formula; symmetry; case; functional; result
tetragonal Mg2ScCu intermetallic; P4mm; -; HSE06 hybrid DFT; D(E) averaged from about 0.2 eV below to about 0.2 eV above E_F 0.384 states/eV per atom
cubic aluminium monotelluride; Fm-3m; +1.5% uniaxial strain parallel to [001]; MS-PBEl; "D(E) averaged from about 0.2 eV below to about 0.2 eV above E_F 0.430 states/eV per atom; avg. Fermi velocity v_F 10.06 10⁵ m/s; energy difference ΔE with respect to the unstrained lattice 1.485 meV per atom; uniaxial stress (tension positive) 1.399 GPa"
BaIr; R-3m; -; DFT (PBEsol); "D(E) averaged from about 0.2 eV below to about 0.2 eV above E_F 1.196 states/eV per atom; avg. Fermi velocity v_F 2.820 10⁵ m/s; maximum local spin moment 0.111 μB"
tetragonal RuRh2Pt intermetallic; I-4m2; [001] axis strained by +1.5%, remaining dimensions unchanged; r2SCAN meta-GGA; "D(E) averaged from about 0.2 eV below to about 0.2 eV above E_F 1.188 states/eV per atom; avg. Fermi velocity v_F 4.559 10⁵ m/s; energy difference ΔE with respect to the unstrained lattice 4.339 meV per atom; uniaxial stress (tension positive) 6.543 GPa"
Y2SiSe; R-3m; on the lattice of Sc2SiSe; r2SCAN meta-GGA; "D(E) averaged from about 0.2 eV below to about 0.2 eV above E_F 0.229 states/eV per atom; avg. Fermi velocity v_F 5.250 10⁵ m/s; Drude ħω_p (rms average over x, y and z) 2.899 eV; ab-plane unscreened plasma frequency 3.164 eV; bare c-axis plasma frequency ω_p,c 2.280 eV; direction-averaged ρλ 33.68 10⁻¹⁶ Ω m²"
rhombohedral Ni2Ag3 intermetallic; R-3m; -; r2SCAN meta-GGA; "D(E) averaged from about 0.2 eV below to about 0.2 eV above E_F 0.773 states/eV per atom; spin polarization ratio near the Fermi energy -62.94 %"
cubic strontium gold nitride (Sr3AuN); Pm-3m; -; r2SCAN meta-GGA; "D(E) averaged from about 0.2 eV below to about 0.2 eV above E_F 0.519 states/eV per atom; Drude ħω_p (rms average over x, y and z) 3.182 eV; direction-averaged ρλ 24.55 10⁻¹⁶ Ω m²"
rhombohedral Sr2Cu3Sn intermetallic; R-3m; -; r2SCAN meta-GGA; "D(E) averaged from about 0.2 eV below to about 0.2 eV above E_F 0.461 states/eV per atom; Drude ħω_p (rms average over x, y and z) 4.774 eV; ab-plane unscreened plasma frequency 4.293 eV; bare c-axis plasma frequency ω_p,c 5.615 eV; direction-averaged ρλ 14.77 10⁻¹⁶ Ω m²; in-plane ρ_0 × λ (⊥ c) 17.49 10⁻¹⁶ Ω m²"
tetragonal PdNiCuAl intermetallic; I-4m2; -; rMS-RPBEl; "D(E) averaged from about 0.2 eV below to about 0.2 eV above E_F 0.285 states/eV per atom; avg. Fermi velocity v_F 8.019 10⁵ m/s"
rhombohedral yttrium indium sulfide (Y2In2S); R-3m; under biaxial strain of +2% in the (0001) plane; DFT-LDA; D(E) averaged from about 0.2 eV below to about 0.2 eV above E_F 0.658 states/eV per atom
Sc2TiAl; Fm-3m; -; PBEsol+SOC; "D(E) averaged from about 0.2 eV below to about 0.2 eV above E_F 1.090 states/eV per atom; maximum local spin moment 1.379 μB; largest magnitude of the atomic orbital moment μ_L 0.018 μB"
tetragonal Sc2PN; P4/mmm; at a pressure of 1.5 GPa; HSE12; D(E) averaged from about 0.2 eV below to about 0.2 eV above E_F 0.029 states/eV per atom
ScSnTe; P4/nmm; +0.5% biaxial strain in the (001) plane; r2SCAN meta-GGA; "D(E) averaged from about 0.2 eV below to about 0.2 eV above E_F 0.465 states/eV per atom; energy difference ΔE with respect to the unstrained lattice 0.679 meV per atom; half-trace of the in-plane stress tensor (compression negative) 0.773 GPa"
tetragonal gold silicide (Au4Si); I-42m; -4.5% uniaxial strain parallel to [110]; SG4; "D(E) averaged from about 0.2 eV below to about 0.2 eV above E_F 0.130 states/eV per atom; uniaxial stress (tension positive) -3.491 GPa"
tetragonal NbVAu2 intermetallic; P4/mmm; -; optPBE-vdW; "D(E) averaged from about 0.2 eV below to about 0.2 eV above E_F 1.214 states/eV per atom; avg. Fermi velocity v_F 3.319 10⁵ m/s; Hill shear modulus 52.62 GPa; Hill-averaged Young's modulus 143.1 GPa; elastic stiffness c11 202.8 GPa; elastic stiffness c12 131.1 GPa"
tetragonal InSn intermetallic; P4/mmm; -; DFT-LDA; D(E) averaged from about 0.2 eV below to about 0.2 eV above E_F 0.489 states/eV per atom